When an Mo self-adatom at a close-packed step on Mo(110), Sn impurities filling alternate edge positions is calculated with r2SCAN+rVV10 (remark: this method missed its lab check on barriers; the adatom is metastable, as it's lower once it enters or rearranges the surface; the slab's magnetism may be an artefact; the added element's arrangement is assumed), the upper-terrace diffusion barrier (hopping) is 0.609 eV, the E_d for hopping along the lower side of the step edge is 0.809 eV, the step-descent barrier by hopping, from the upper step edge is 1.933 eV, the ESB for a descending hop (descent transition state relative to terrace transition state) is 2.078 eV, the E_ex for descent of the step (from the upper edge) is 0.705 eV and the Schwoebel barrier for exchange at the step edge (descent saddle less terrace saddle) is 0.850 eV.
When an isolated Ru adatom at the B step of Ru(0001) (triangular microfacet) whose edge row has In in every third site is calculated with DFT (PBEsol) (remark: the same calculation in r2SCAN+rVV10 missed its lab check on barriers; the adatom is metastable, as it's lower once it enters or rearranges the surface; functionals disagree on its spin; the added element's arrangement is assumed), the upper-terrace diffusion barrier (hopping) is 0.879 eV, the E_d for hopping along the lower side of the step edge is 1.197 eV, the step-descent barrier by hopping, from the upper step edge is 0.910 eV, the ESB for a descending hop (descent transition state relative to terrace transition state) is 0.375 eV, the E_ex for descent of the step (from the upper edge) is 0.294 eV and the Schwoebel barrier for exchange at the step edge (descent saddle less terrace saddle) is -0.241 eV.
When a lone copper adatom at a B step on Cu(111) whose edge has silver in every second site is calculated with r2SCAN+rVV10 (remark: this method missed its lab check on barriers; the adatom is metastable, as it's lower once it enters or rearranges the surface; the added element's arrangement is assumed), the upper-terrace diffusion barrier (hopping) is 0.065 eV, the E_d for hopping along the lower side of the step edge is 0.559 eV, the step-descent barrier by hopping, from the upper step edge is 0.738 eV, the ESB for a descending hop (descent transition state relative to terrace transition state) is 0.611 eV, the E_ex for descent of the step (from the upper edge) is 0.106 eV and the Schwoebel barrier for exchange at the step edge (descent saddle less terrace saddle) is -0.021 eV.
We ran r2SCAN+rVV10 on a lone iridium adatom at a B step on Ir(111) whose edge has tantalum in every second site (remark: this method missed its lab check on barriers; the added element's arrangement is assumed) and found that its upper-terrace diffusion barrier (hopping) is 0.452 eV, its E_d for hopping along the lower side of the step edge is 1.143 eV, its step-descent barrier by hopping, from the upper step edge is 0.445 eV and its ESB for a descending hop (descent transition state relative to terrace transition state) is -0.585 eV.